| Formula | Case | Functional | Remark | Result |
|---|---|---|---|---|
| amorphous In-Ga-Zn oxide (In:Ga:Zn = 1:3:6) | O atom (bonded to 1 Ga and 3 Zn at 1.87 to 2.24 Å), defect-free, quenched sample 7 | r²SCAN | such values missed their lab check; a learned potential made the glass; the sign means little, as η is near 1 | quadrupole coupling C_Q of ¹⁷O 3.08 MHz; field-gradient asymmetry η 0.91 |
| amorphous In-Ga-Zn oxide (In:Ga:Zn = 3:1:1) | O atom (bonded to 3 In and 1 Ga; 2.57 Å from the defect) at interstitial H (charge -1; as H on metal; nearest metals In at 1.8 Å, In at 2.3 Å, In at 2.7 Å, In at 3.0 Å and Ga at 3.2 Å) | HSE06 on r²SCAN geometries | such values missed their lab check; a learned potential made the glass; usually not the lowest form at this charge | quadrupole coupling C_Q of ¹⁷O -3.48 MHz |